Simulation summary

crystal, symmetry, case, theory, remark, CBM depth below vacuum [eV]
Ag2HgBr4, I-42m, "(101) surface, 16.1 Å film", PBEsol, -, 5.1
Al2SiSe, I-42d, "(110) surface, 10.1 Å film", HSE06, -, 4.4
MgH2OCl2, Pnma, "(001) surface, 5.6 Å film", v2-sregTM, -, 1.7
NaLiCuF6, P312, "(11-20) surface, 5.0 Å film", r2SCAN, -, 7.0
HfZrS2Se2, P21/m, "sheet, 4 layers", MS1, "doubtful: the k-points may have missed a band edge, or a crossing of bands", 5.1
RhNbO4, P2/c, "(010) surface, 11.4 Å film", BEEF-vdW, -, 6.0
Cs2HgF4, I4/mmm, "(001) surface, 7.1 Å film", WC, -, 2.1
La2WO6, Pmn21, "(100) surface, 11.0 Å film", BLYP, -, 3.8
LaYCrN4, P21/m, "(110) surface, 7.6 Å film", OFR2, -, 2.3
NaVF4, P21/c, "(001) surface, 3.7 Å film", HSE06, -, 2.2
BaSrTe2, R3m, "(11-20) surface, 11.7 Å film", TM, -, 2.4
CdInAsS, R3m, "(11-20) surface, 12.7 Å film", EV93, -, 3.7
HRhS2, Pmn21, "sheet, 2 layers", TM, -, 4.7
SrZnO2, Pnma, "(100) surface, 11.6 Å film", LDA, "doubtful: the cells may differ in a second way, such as a distortion that only some of them made, so their differences needn't come from the stated change", 3.7
LaSeF, P63/mmc, "(11-20) surface, 4.2 Å film", r2SCAN, -, 3.9
Ge3SeTe2, P3m1, "(11-20) surface, 4.1 Å film", LDA, -, 4.3
BaCaCdPAs, Cmc21, "(100) surface, 8.7 Å film", r2SCAN, -, 2.7
wolframite-type GaTaO4, P2/c, "(001) surface, 9.9 Å film", r2SCAN, -, 3.8
Hg2Zn3Se5, Imm2, "(100) surface, 8.2 Å film", HSE06, -, 4.1
InSbSe3, P3m1, "sheet, 3 layers", vdW-DF-cx, doubtful, 4.6
SrHSBr, P63mc, "(11-20) surface, 9.3 Å film", rev-vdW-DF2, -, 2.7
KICl2, C2/c, "(001) surface, 4.3 Å film", LDA, -, 3.8
ZnBi2O6, P-31m, "(11-20) surface, 8.2 Å film", PBEsol, -, 7.0
Bi2OS2, C2/m, "sheet, 2 layers", LDA, -, 3.8